{"compound": "CoNiAgAl3", "space_group": "I4/mmm", "system": "I4/mmm order with 80% unlike pairs", "method": "TM", "remark": "doubtful: it includes the strain energy of another functional's geometry", "E − E(I4/mmm order, 100% unlike pairs) [meV per atom]": -5.653}